Simulation summary

1. β-Si3N4(0001) surface terminated with 6.0 NH2 and 6.0 NH per nm², band of the Si-N stretch of NH2 bonded to Si (2 modes per cell) at the reacting site before the step N-HfCl(NH2)2* + NH3 → N-Hf(NH2)3* + HCl (earlier: HfCl4 binds at N-H and loses Cl as HCl, then NH3 replaces the grafted group's Cl with NH2, releasing HCl (twice)), cell area 1.5 nm²: r2SCAN+rVV10 (remark: less sure, as it couples to atoms that were held) share of the named motion in the band 62 %
2. amorphous In-Ga-Zn oxide (In:Ga:Zn = 1:3:6), Zn atom (bonded to 4 O at 1.95 to 2.16 Å), defect-free, quenched sample 5: LAK on r2SCAN geometries (remark: such values missed their lab check; a learned potential made the glass) quadrupole coupling C_Q of ⁶⁷Zn 23.1 MHz
3. H-terminated Si(111) (one H per surface Si atom), etch step Br2(g) → Br (on a further Si) + Br (on a further Si), with the surface's Si-Si parted, and Si-H formed (the first reaction of Br2 near the Ge-Si back bond of (*Si)GeBr3), 1.15 nm² surface cell: r2SCAN+rVV10 Br-Br distance at the transition state (a bond that the reaction breaks) 2.71 Å, lower bound on the transition state's imaginary frequency 373 cm-1
4. Si vacancy near the HfO2/Si(001) interface, 1.6 Å into the Si from interface 2, the lower (001) face of Si against HfO2, at a site bonded to 4 Si: HSE06 (remark: one site in one model; a nearby site is lower; a lower state of another sort isn't counted; the defect moves or rebonds away from this site; includes a wider rearrangement of the stack; not converged with the cell's size; a charge may be bound only by the small cell; this method missed its lab check) effective correlation energy U (charge 0) -1.05 eV
5. clean titanium (0001) surface, ordered monolayer of the carboxylic acid C5H10O2 (R-COOH → RCOO* + ½ H2, R = butyl), 5.39 molecules per square nanometre, with 2 in the computational cell: rev-vdW-DF2 (remark: r2SCAN+rVV10's magnetism here may be an artefact; a carboxylate has bent over, and binds through its carbon too; without spin, though the layer may be magnetic) number of gauche bonds in the tails 0 per cell, mean number of bonds to the surface 9 per molecule, mean bond length from the molecule's O to the surface's Ti 2.12 Å, mean bond length from the molecule's C to the surface's Ti 2.40 Å
6. aqueous cleavage of the Si-O bond of Si(NH2)(OH)2-OSiH3 (a cluster model of silicon oxynitride) by HO2⁻ (keeping its O-O bond), plus 3 explicit H2O, etchant conc. 1 M, proceeding associatively: ωB97M-V/SMD//B3LYP-D4 (remark: this method missed its lab check) electronic energy of the reactant complex relative to the separated reactants -79.9 kJ/mol, electronic energy of the first transition state relative to the separated reactants (Si-O forms and H transfer) -32.4 kJ/mol, electronic energy of the first intermediate relative to the separated reactants (adduct) -70.5 kJ/mol, electronic energy of the second transition state relative to the separated reactants (H transfer) -55.7 kJ/mol, electronic energy of the second intermediate relative to the separated reactants (adduct) -80.4 kJ/mol, electronic energy of the third transition state relative to the separated reactants (Si-O forms) -49.6 kJ/mol
7. cubic zinc sulphide, Sn-on-Zn substitution, lowest-energy configuration for each charge state: HSE06 (remark: not checked against measurements) change in formation energy at a hydrostatic volume change of -1.5% (charge +1, Fermi level at the valence band top) 134 meV, change in formation energy at a hydrostatic volume change of +1.5% (charge +1, Fermi level at the valence band top) -130 meV, change in formation energy at -2% biaxial strain in the (001) plane (charge +1, Fermi level at the valence band top) 198 meV, change in formation energy at +2% biaxial strain in the (001) plane (charge +1, Fermi level at the valence band top) -55 meV, change in formation energy at -1% strain under uniaxial stress along [110] (charge +1, Fermi level at the valence band top) 76 meV, change in formation energy at +1% strain under uniaxial stress along [110] (charge +1, Fermi level at the valence band top) -15 meV
8. Ge4Se3S [P-1, #2], Sn-on-S substitution, chemically ordered alloy: DD-RSH-CAM (remark: a lower state may be missing; a charge may not be stable) transition level above valence band (0/-1) 0.80 eV, transition level below conduction band (0/-1) 0.62 eV, transition level above valence band (-1/-2) 0.86 eV, transition level below conduction band (-1/-2) 0.56 eV